Simulation summary

crystal & symmetry & system & method & remark & result & experiment \\
\hline
monoclinic Pb$_{2}$SrBr$_{5}$Cl & Cm & - & DD-r2SCANH & - & theoretical electronic band gap 5.32 eV & - \\
trigonal Zn$_{2}$Au$_{2}$YSr & P$\bar{3}$m1 & - & PET-OMat-S (machine-learned potential) & - & bulk elastic modulus 57 GPa & - \\
tetragonal Hg$_{3}$BeS$_{4}$ & I$\bar{4}$2m & -0.5% (001) biaxial strain & r2SCAN & - & V/N 22.3 Å³/atom & - \\
monoclinic ordered Hf$_{2}$AlSi$_{0.5}$Ge$_{1.5}$ & Cm & - & PET-OMAD-S (machine-learned potential) & - & bulk elastic modulus 123 GPa & - \\
tetragonal ZnAgCu$_{2}$ & P4/mmm & - & MACE-MPA-0 (machine-learned potential) & without LO-TO splitting & ω$_{max}$(Γ) 192 1/cm & - \\
rhombohedral Be$_{3}$HgS$_{3}$Se & R3m & - & PET-OMAD-S (machine-learned potential) & - & minimum optical phonon frequency ω$_{min}$ at the Γ point (imaginary modes negative) 36.24 1/cm & - \\
CdGaSbS & R3m & - & PBEsol & doubtful: it relaxed to a cell whose proportions differ from the given one's by over 8% & V/N 26.6 Å³/atom & - \\
trigonal Zr$_{2}$HfS$_{2}$Se$_{4}$ & P3m1 & -0.75% (0001) biaxial strain & HSE06+D3(BJ) & - & V/N 22.7 Å³/atom & - \\
γ-indium(II) selenide & R3m & [1$\bar{1}$00], [11$\bar{2}$0] shear strain component = +3.38% & HSE06+D3 & - & theoretical E$_{g}$ (direct) 1.208 eV; E(ε) − E(0) 2.616 meV atom⁻¹; shear stress component 0.829 GPa & unstrained InSe (rhombohedral, R3m): smallest direct gap = 1.35 eV \\
SiC & Imm2 & at 8 GPa & r2SCAN & - & cell length a 3.033 Å; lattice parameter b 5.580 Å; c-axis length 5.131 Å; density 3.067 g/cm3; ⟨d$_{NN}$⟩ 1.731 Å; d$_{min}$(Si–first shell) 1.856 Å & SiC (phase not stated) at ambient pressure: density = 3.17 g/cm³ (293 K) \\
W2CuPt & Pmmm & - & PBEsol & without LO-TO splitting & ω$_{max}$(Γ) 223 1/cm & - \\
trigonal SnHfS$_{4}$ & P$\bar{3}$m1 & +0.5% (0001) biaxial strain & LDA & - & E(ε) − E(0) 0.479 meV atom⁻¹; mean in-plane stress (negative in compression) 0.821 GPa & - \\